Computed values

Task: estimate the HSE06 hybrid DFT result for Ru substituting for In (site 1 of 2) in bixbyite In2O3 [Ia-3] (1 in 16).
Answer: theoretical widest gap near the Fermi level 1.179 eV, theoretical gap between filled and empty levels 0.789 eV, net spin moment of the cell 1 μB and largest spin moment on one atom 0.891 μB
In experiments on undoped In2O3 (Ia-3), the band gap is 2.6 eV (298 K, indirect).

Q: What does DFT (PBEsol) give for ZrOsAs [P31m, #157]?
A: The density of states within about 0.4 eV of the Fermi level is 0.486 states/eV per atom.

Q: What does r2SCAN meta-GGA give for Pb substituting for In (site 2 of 2) in La9In3N2 [P-3m1] (1 in 6)?
A: The lattice constant a is 7.277 Å, the lattice constant c is 8.914 Å, the mean distance from the doped site to its 12 nearest neighbours is 3.646 Å and the change in volume per atom is -0.113 %.

Q: What does MACE-MPA-0 (machine-learned potential) give for WMoSiGe3 [Cm]?
A: The lowest optical phonon at the zone centre (negative if imaginary) is 122.6 cm⁻¹.